- Sc₃FeCu₂O₇ (R3m): HSE largest atomic moment 3.82 μB, magnetisation 0.00 T, lead of parallel spins over the best other order -231 meV per magnetic atom
- Cu2PtRuO5 (P-1): r²SCAN largest atomic moment 0.85 μB, magnetisation 0.00 T
- CuCoIn2Se5 (P1): r2SCAN+rVV10 (remark: the magnetic order is undecided) largest atomic moment 1.02 μB, magnetisation 0.02 T, size of the spin polarisation at Fermi level 31 %, lead of parallel spins over the best other order 1 meV per magnetic atom
- CrPdSe₃ (P2₁/m): r2SCAN+rVV10 (remark: the magnetic order is undecided) largest atomic moment 3.17 μB, magnetisation 0.09 T, size of the spin polarisation at Fermi level 2 %, lead of parallel spins over the best other order -9 meV per magnetic atom
- SrPrMn2As2N (I4mm): r²SCAN (remark: 4f moments left out) largest atomic moment 3.84 μB, magnetisation 0.00 T, size of the spin polarisation at Fermi level 0.00 %, lead of parallel spins over the best other order -174 meV per magnetic atom
- Cr₂SiBi (P4/nmm): r2SCAN+rVV10 largest atomic moment 3.20 μB, magnetisation 0.07 T, size of the spin polarisation at Fermi level 10 %
- VSI (C2/m): r2SCAN+rVV10 (remark: the magnetic order is undecided) largest atomic moment 1.74 μB, magnetisation 0.32 T, lead of parallel spins over the best other order 0.6 meV per magnetic atom
- Ni₃BiO₆ (Pnma): r2SCAN+U+rVV10 (remark: the magnetic order is undecided) largest atomic moment 1.62 μB, magnetisation 0.00 T, size of the spin polarisation at Fermi level 0.00 %, lead of parallel spins over the best other order -3 meV per magnetic atom